Simulation summary

r2SCAN meta-GGA run on K3TaNb2O6(BO3)2 (Cm), (110) surface finished: surface energy σ = 1.13 J/m^2
HSE06 hybrid DFT run on HfZrCl₈ (P2) finished: theoretical min. direct gap = 4.92 eV, theoretical E_gap with SO coupling = 4.87 eV